Within r²SCAN, Mg<sub>5</sub>MnS<sub>6</sub> (C2/m) is found to have a bulk modulus K of 81 GPa.

Within r²SCAN, Rb<sub>4</sub>AgCd<sub>3</sub>F<sub>12</sub> (Im-3m) is found to have a ⟨q<sub>Bader</sub>⟩(Rb) of 0.91 e, a ⟨q<sub>Bader</sub>⟩(Ag) of 1.26 e, a ⟨q<sub>Bader</sub>⟩(Cd) of 1.50 e and a ⟨q<sub>Bader</sub>⟩(F) of -0.78 e.

PbLu<sub>2</sub>F<sub>8</sub> (C2/m) was studied in r2SCAN shifted to the HSE06 gap, where its direct-transition absorption onset at α = 1 × 10⁴ cm⁻¹ equals 7.47 eV, its calculated excess of the optical onset over the energy gap equals 0.09 eV, its direct-transition absorption onset at α = 10 × 10⁴ cm⁻¹ equals 7.76 eV, its optical absorption coefficient for vertical transitions at a wavelength of 589 nm equals 0.00 per μm and its ideal solar cell efficiency η (thickness L = 0.5 μm, direct absorption) equals 0.0 %.

Within r2SCAN+rVV10, IrSe<sub>2</sub>F (R3m) is found to have an average electron effective mass of 1.50 m_e.

Within r²SCAN, NbRu<sub>2</sub>Cu (P4/mmm) is found to have a local magnetic moment on Nb of -0.11 Bohr magnetons, a local magnetic moment on Ru of 0.41 Bohr magnetons and a local magnetic moment on Cu of 0.07 Bohr magnetons.

Within r2SCAN+rVV10, BaCaN (R3m) is found to have an elastic stiffness C11 of 74.6 GPa, an elastic stiffness C12 of 24.5 GPa, an elastic stiffness C13 of 5.7 GPa, an elastic stiffness C33 of 49.8 GPa, an elastic stiffness C44 of 2.2 GPa and an elastic stiffness C14 of -1.0 GPa.

Within r2SCAN+rVV10 shifted to the HSE06 gap, Rb<sub>2</sub>TaCl<sub>4</sub>F<sub>2</sub> (C2/m) is found to have a static refractive index n(0) of 1.68, an electronic contribution to the dielectric constant of 2.84, a real refractive index (589 nm) of 1.72, a birefringence in the long-wavelength limit of 0.099, a birefringence Δn at 589 nm of 0.126 and a direct-transition absorption onset at α = 1 × 10⁴ cm⁻¹ of 2.83 eV.

Within r2SCAN+rVV10 shifted to the HSE06 gap, C<sub>16</sub>H<sub>16</sub>N<sub>6</sub>O<sub>8</sub> (C2) is found to have a static refractive index n(0) of 1.76, an electronic contribution to the dielectric constant of 3.11, a real refractive index (589 nm) of 1.81, a birefringence in the long-wavelength limit of 0.331, a birefringence Δn at 589 nm of 0.383 and an Abbe number V<sub>d</sub> of 21.

Sn<sub>5</sub>GeSb<sub>4</sub> (I4/mmm) was studied in r2SCAN+rVV10, where its lightness in the CIE L*a*b* color space equals 94, its redness (a*) equals 0.00, its b* (CIELAB color) equals 0.00 and its C* value in CIELAB color space equals 0.00.

Within r²SCAN, La<sub>3</sub>NiAu (C2/m) is found to have a net spin moment of 0.12 μB/atom.

Within r²SCAN, MgRu2Si (Cmcm) is found to have a G of 78.9 GPa, a Young's modulus (Y) of 204 GPa, a lateral contraction ratio ν of 0.29, a ρ of 7.46 g cm⁻³, a bulk modulus of 158 GPa and a universal anisotropy index A^U of 1.2.

SrV<sub>6</sub>O<sub>11</sub> (P2<sub>1</sub>/m) was studied in r2SCAN+U, where its average electron effective mass equals 5.00 m_e.

Y<sub>2</sub>RuGa<sub>3</sub> (P6<sub>3</sub>/mmc) was studied in r²SCAN, where its minimum ruthenium–gallium bond distance d<sub>min</sub> equals 2.66 Å and its minimum yttrium–gallium bond distance d<sub>min</sub> equals 3.07 Å.

Y<sub>3</sub>FeSi<sub>3</sub> (C2/m) was studied in r²SCAN, where its occupation n_4d per Y atom equals 2.2, its band center ε_4d − E<sub>F</sub> of occupied Y states equals -2.10 eV, its occupation n_3d per Fe atom equals 6.8, its band center ε_3d − E<sub>F</sub> of occupied Fe states equals -2.38 eV, its occupation n_3p per Si atom equals 3.1 and its band center ε_3p − E<sub>F</sub> of occupied Si states equals -2.76 eV.

Tl<sub>2</sub>PaTe<sub>3</sub> (C2/m) was studied in r2SCAN+rVV10, where its occupation n_6s per Tl atom equals 1.9, its mean energy of the filled thallium 6s states measured from the valence band edge equals -5.04 eV, its occupation n_6p per Tl atom equals 1.1, its occupation n_6d per Pa atom equals 2.5, its occupation n_5f per Pa atom equals 1.8 and its mean energy of the filled protactinium 5f states measured from the valence band edge equals -0.63 eV.

Within r2SCAN+U shifted to the HSE06 gap, RbCr(SO<sub>4</sub>)<sub>2</sub> (P-3) is found to have a refractive index for 589 nm light polarised normal to the c axis of 1.66 and a refractive index n in the crystallographic c direction at λ = 589 nm of 1.67.

η-Ta<sub>2</sub>N<sub>3</sub> was studied in r²SCAN, where its width of the hyperbolic region equals 0.00 eV and its avg. Im ε<sub>inter</sub> for λ from 800 to 2500 nm equals 5.2.

BaCuAsF (P4/nmm) was studied in r²SCAN, where its elastic stiffness C11 equals 121 GPa, its elastic stiffness C12 equals 27.4 GPa, its elastic stiffness C13 equals 46.9 GPa, its elastic stiffness C33 equals 78.3 GPa, its elastic stiffness C44 equals 38.2 GPa and its elastic stiffness C66 equals 22.2 GPa.

Ba<sub>7</sub>Pd<sub>4</sub>Pt (Cm) was studied in r²SCAN, where its ⟨q<sub>Bader</sub>⟩(Ba) equals 1.10 e, its ⟨q<sub>Bader</sub>⟩(Pd) equals -1.51 e and its ⟨q<sub>Bader</sub>⟩(Pt) equals -1.63 e.

La<sub>2</sub>Pt (Pnma) was studied in r²SCAN, where its reflectance at a wavelength of 450 nm equals 48 %, its reflectance at a wavelength of 550 nm equals 60 %, its reflectance at a wavelength of 633 nm equals 62 % and its reflectance at a wavelength of 650 nm equals 62 %.

Within r²SCAN, 2H-silver indium oxide is found to have a bulk modulus K of 127 GPa.

Within r2SCAN+U, MnIn2TeO8 (Cmmm) is found to have a net spin moment of 0.00 μB/atom.

Ge8Se7S (P-1) was studied in r2SCAN+rVV10, where its electron effective mass perpendicular to the ab plane equals 0.11 m_e, its m<sub>n</sub>* at 30° to the bc-plane normal equals 0.99 m_e and its electron effective mass m<sub>e</sub>* (28° off the b-axis) equals 1.1 m_e.

Within r²SCAN, ZrCu<sub>2</sub>Zn<sub>20</sub> (Fd-3m) is found to have a DOS at E<sub>F</sub> of 0.30 per eV per atom.